Computed values

cubic BAs (F-43m), Er on B's site by HSE06 → nearest-neighbor Er-As distance (charge state +2) 2.48 Å, Δr(Er) from the lattice site, q = +2 0.92 Å, nearest-neighbor Er-As distance (charge state +1) 2.50 Å, Δr(Er) from the lattice site, q = +1 0.88 Å, nearest-neighbor Er-As distance (charge state 0) 2.44 Å, Δr(Er) from the lattice site, q = 0 1.08 Å
InAs (space group F-43m) doped with Sn to 1.1×10²¹ cm⁻³ (6.25% substitution of As), neutral dopants in a periodic supercell, lattice constants fixed at the undoped r2SCAN+rVV10 values, without SOC by LAK on r²SCAN geometries (remark: the same calculation in HSE06 missed its lab check) → computed band gap change of the undoped host at the same hole concentration in a jellium background 0.009 eV, blue shift of the absorption edge of the undoped host at the same hole concentration in jellium 0.541 eV, optical mass of the pristine host at the same hole density with compensating jellium 0.521 m0, unscreened plasmon energy of the undoped host at matched hole density in a homogeneous neutralizing background 1.72 eV
amorphous In-Ga-O with In:Ga = 1:1, O atom (bonded to 2 In and 2 Ga; 2.35 Å from the defect) at an O vacancy (charge 0; the missing O was bonded to 3 In and 1 Ga; nearest metals Ga at 1.5 Å, In at 2.0 Å, In at 2.4 Å, In at 2.5 Å and Ga at 3.5 Å) by LAK on r²SCAN geometries (remark: such values missed their lab check; a learned potential made the glass) → C_Q(¹⁷O) 3.26 MHz
ZrHfO4 (Pc, #7), yttrium on the hafnium site next to yttrium on the zirconium site, chemically ordered alloy, most stable configuration at every charge state by HSE06 (remark: not checked against measurements) → formation energy relative to the unstrained crystal at -1.5% hydrostatic volume strain, defect charge 0 362 meV, formation energy relative to the unstrained crystal at +1.5% hydrostatic volume strain, defect charge 0 -348 meV, strain-induced shift in formation energy under -2% in-plane biaxial strain on (001), charge state q = 0 539 meV, strain-induced shift in formation energy under +2% in-plane biaxial strain on (001), charge state q = 0 -491 meV, formation energy change ΔE_form of the defect in charge state 0 (uniaxial stress ∥ [100], -1% strain) 19 meV, formation energy change ΔE_form of the defect in charge state 0 (uniaxial stress ∥ [100], +1% strain) -15 meV
Co(iPr-dad)2 adsorbed on Co/Si-terminated CoSi(100) precovered with 2.6 CH3 per nm², 1.56 nm² cell, iPr-dad: 1,4-diisopropyl-1,4-diazabutadiene by optB88-vdW//rev-vdW-DF2 (remark: the same calculation in rev-vdW-DF2 missed its lab check on clean surfaces; the program warned about an electronic state) → surface binding energy of the adsorbate, Eb (negative if bound) -2.02 eV, weakening of adsorption relative to the clean surface (positive if weaker) 0.27 eV
bare zinc-blende ZnS(110), Cl atom (bonded to Hf, and to Zn of the surface; one of 2 alike) of intact adsorbed HfCl4, coverage 0.82 per nm² by r²SCAN+rVV10 → interatomic distance between bonded Cl and Hf atoms 2.49 Å, chlorine–zinc bond distance to the surface 2.38 Å, Δz above the uppermost heavy atom of the adsorbate-free surface 1.7 Å
TiSi2 (Cmcm, #63), Ir dissolved, Δμi ≤ 0 and vacancy E_f ≥ 0 as the only bounds on the rich limits, no limits from other compounds by optB86b-vdW on r²SCAN geometries (remark: the same calculation in r2SCAN missed its lab check) → activation energy for Ti-vacancy-mediated diffusion at equilibrium under Ti-rich conditions, referenced to the most stable site 10.24 eV, equilibrium Ea for Si-vacancy-assisted diffusion from the ground-state site, Ti-rich 1.32 eV, equilibrium Ea for Ti-vacancy-assisted diffusion from the ground-state site, Si-rich 6.00 eV, activation energy for Si-vacancy-mediated diffusion at equilibrium under Si-rich conditions, referenced to the most stable site 2.16 eV
MoOCl4* → MoCl4* + O* on Mo(110) precovered with 5.3 CO/nm², in-plane cell area 1.12 nm² by RPBE//rev-vdW-DF2 (remark: the saddle has no imaginary mode on a rigid slab; the layer rearranges into a higher form than its reference, and a lower one may exist; further bonds break past the saddle; the top lies below the separated reactants or products) → ΔETS relative to the clean surface (gas-phase reference for both) 0.75 eV
reaction iPr-amd* → CH3CH(CH3)NCCH3* + CH3CH(CH3)N* on Al-terminated Ni2Al3(10-11), iPr-amd: N,N'-diisopropylacetamidinate by optB88-vdW//rev-vdW-DF2 (remark: the same calculation in rev-vdW-DF2 missed its lab check) → barrier height from the adsorbed reactant to the transition state 0.48 eV
[Ta(C6H5O3)(OH)4] (solvent: water), distorted octahedral, singlet, ligand bound by 1 carbonyl O and 1 phenolic O; ligand, in any protonation state: maltolate by ωB97M-V/SMD//B3LYP-D4 with no outer waters → Wiberg bond order between Ta and the ligand's phenolic O 0.58, Wiberg index for Ta bonding to the carbonyl O of the ligand 0.38, Ta–OH Wiberg bond index (min) 0.81, highest WBI among the Ta–OH bonds 0.94
Cu (Fm-3m, #225), atomic P_ads on the (111) face, P adsorbed at the A-type step (close-packed, square microfacet) of unreconstructed (557), terrace width 12.4 Å, 7.6 Å of step per P, coordinated to 2 Cu at the step foot, 2 at the step edge and 1 on the terrace by RPBE on rescaled PBEsol geometries (remark: not checked against measurements) → relative energy ΔE with respect to the most favorable terrace site -0.78 eV
diamond (C), magnesium-vacancy complex, charge +1, spin 3/2, about C2h symmetry, nucleus: C with 3 C at 1.49 to 1.51 Å and 1 Mg at 2.10 Å, with the most spin, mean of 2 alike by HSE06 (remark: a state with opposed spins is lower; the ground state is unsure) → smallest-magnitude principal component of the carbon-13 HFC tensor 25.6 MHz, intermediate-magnitude principal value of the ¹³C hyperfine tensor 26.2 MHz, largest-magnitude principal component of the carbon-13 HFC tensor 83.5 MHz, core-polarization correction to the ¹³C Fermi-contact hyperfine coupling -21.8 MHz
O vacancy near the interface of orthorhombic HfO2(100) on amorphous SiO2, depth 3.0 Å in o-HfO2 (from interface 2), 4-fold Hf-coordinated site by HSE06 (remark: one site in one model; the defect moves or rebonds away from this site) → net magnetic moment (spin only) in charge state +2 0.00 μB, shortest distance between Hf atoms on opposite sides of the vacancy, charge state +2 3.38 Å
bare tetragonal SrTiO3(001), TiO2-ended, ordered monolayer of the sulfonic acid C12H26O3S (R-SO3H → RSO3* + H*, R = dodecyl, H* on a surface anion), 3.3 × 10¹⁴ molecules/cm², 1 per cell by BEEF-vdW on rev-vdW-DF2 geometries (remark: this kind of calculation missed its lab check; such changes were mostly too negative) → change in work function after coating, taken as the vacuum-level step with band bending neglected -1.03 eV
GaP (F-43m, #216), recoil event initiated on the gallium sublattice, E_PKA = 14.3 eV, one run, T = 0 K, 144 atoms, CN = 4 (P), initial velocity ≈3° off [110] and 38° off the PKA→bonded neighbor vector, impact parameter b = 0.2 Å to Ga 3.9 Å ahead by HSE06 on r²SCAN geometries (remark: not checked against measurements) → trajectory maximum of E_pot − E_pot(perfect crystal) 10.72 eV
•C≡Si_3 centre near the polar-face 4H-SiC/SiO2 interface, 0.8 Å into the 4H-SiC from interface 2, the C face, (000-1), of 4H-SiC against SiO2, total charge -1, reaction: C-H + H in a bond of the channel → bare C + H2 by r²SCAN (remark: one path at one site in one model; the bonds that change differ from those named; only one step of a longer route, starting from an intermediate; the same calculation in HSE06 missed its lab check) → energy of reaction (final minus initial state) 1.47 eV
the gas-phase insertion In(CH3)3 + GeH2 → In(GeH2CH3)(CH3)2 by PBE0-D3(BJ)//ωB97X-D3(BJ) → ΔH of reaction at 298 K -223.8 kJ/mol
a-SiO2 slab with a surface OH concentration of 4.1 per nm², reaction O-H* + MgCp2 → O-Mg(C5H5)* + CpH (first ligand exchange), in-plane supercell area of 1.45 nm² by r²SCAN+rVV10 (remark: this method missed its lab check on barriers; a higher saddle may lie on the way; one patch of a glass that a learned potential made; the reference surface relaxed to a lower form) → E(TS) − E(adsorbed reactants) 0.16 eV, E(TS) − E(separated reactants) -0.98 eV, reverse barrier from the adsorbed products 0.53 eV, overall activation energy (maximum energy increase from any state to any later state, including desorption) 0.70 eV
wurtzite GaN, cadmium on the gallium site next to cadmium on the gallium site, charge +1, spin 3/2, about C1 symmetry, nucleus: Ga with 4 N at 1.94 to 1.95 Å, 3.85 Å from the atom with the most spin, mean of 2 alike by PBEsol on HSE06 geometries (remark: the isotropic part lacks core polarization) → Fermi contact term for ⁶⁹Ga -14.9 MHz, b(⁶⁹Ga) (axial hf term, A∥ = a + 2b) 0.35 MHz
zinc-blende CdTe (F-43m), P on Te's site next to P on Te's site, charge +2, C1 symmetry, local vibrational mode: the 2nd highest of 7 found about its light atoms, mainly a stretch of Cd-P by r²SCAN → harmonic frequency 324 cm⁻¹, harmonic frequency calculated in the 64-atom host supercell with one k-point 325 cm⁻¹
O(2×1)/W(110) with threefold-hollow adsorption at θ_O = 0.5, C atom (in C2H6N; bonded to 3 H and N; one of 2 alike) of the adsorbed product of the step Hf(NMe2)4 → Hf(NMe2)3* + NMe2*, at a coverage of 0.88/nm² by RPBE ΔSCF on r²SCAN+rVV10 geometries (remark: not checked against measurements; the product may have lower forms) → core-level C 1s binding-energy shift (relative to C bonded to 3 H and N in gaseous Hf(NMe2)4, a mean over 8 such atoms, after adding the adsorbate-free surface's work function) -0.70 eV
uncovered (111) face of iridium, band of the up-and-down vibration of H bonded to three Ir (one mode per cell) at the reacting site before the step OMe* + H* → MeOH (earlier: MeOH dissociates at a bond to H), in-plane cell area of 1.0 nm² by r²SCAN+rVV10 (remark: such values missed their lab check in r2SCAN+rVV10) → harmonic vibrational frequency 1161 cm⁻¹, harmonic wavenumber after deuteration (H → D) 821 cm⁻¹
SiH2Cl2* → SiH2Cl* + Cl* over Si-terminated TaSi2(10-12) in the presence of 7.9 CH3 per nm², in-plane cell area 1.53 nm² by harmonic transition-state theory on optB88-vdW//rev-vdW-DF2 (remark: the same calculation in rev-vdW-DF2 missed its lab check on clean surfaces' barriers; the surface itself rearranges; an adsorbed state may be short-lived; it may split as it lands; the layer has a lower arrangement that the search missed; the layer rearranges into a higher form than its reference, and a lower one may exist; the barrier may be far too high, as the top wasn't joined to the reactant; no saddle, as the path falls straight to the products; further bonds break past the saddle) → 200 °C forward rate constant, log10(k/s⁻¹) -15.5, 300 °C forward rate constant, log10(k/s⁻¹) -11.0, 400 °C forward rate constant, log10(k/s⁻¹) -7.9
Al substituting for Si at the coincidence interface of Si-terminated NiSi2(111) with Si-terminated 3C-SiC(111), one solute atom per 1.13 nm², matched at 9:13 surface cells, rotated by 13.9°, SiC strained by 2.9% and 2.9% by r²SCAN (remark: not checked against measurements; an idealized interface, with no sites tried inside the SiC; the conductor would break within itself first) → E_seg^FS, substitutional solute from bulk NiSi2 to the NiSi2 fracture surface (negative = bound) 0.06 eV